Calculated properties

Within PBE against the same mixture, KPbF3 (space group R3c) (compare: mixture) is found to have a ΔE_PBE vs. competing-phase mixture of -8 meV/atom.